{"formula": "As3PS6", "sg": "P21, monoclinic", "xc": "r2SCAN+D3(BJ)-ATM", "energy of mixing from As2S3 and P2S3 in the P21/c structure [meV/atom]": -1.132}